First-principles data

| crystal | symmetry | system | functional | remark | substitution energy [eV] |
|---|---|---|---|---|---|
| Cr2Ti | Fd-3m, No. 227 | vanadium substitutional on Cr, substituted fraction x = 1/16 | PET-OMat-S (machine-learned potential) | - | 0.1 |
| Sr4GeTeI2 | P2/m, No. 10 | P substitutional on Ge, substituted fraction x = 1/4 | MACE-MPA-0 (machine-learned potential) | - | -1.3 |
| Ta3AlC2 | P63/mmc | Ti substituting for Ta (3-fold site), 1 in 24 | hybrid DFT (HSE06) | - | -0.5 |
| Ga3BAs4 | P1, No. 1 | Hg substitutional on B, substituted fraction x = 1/4 | DFT (LDA) | doubtful: it includes the strain energy of another functional's geometry | -0.4 |